compound  symmetry  case  theory  specific surface energy [J/m²]
cesium tungstate (Cs2WO4)  Pnma  (201) facet  r2SCAN+rVV10  0.37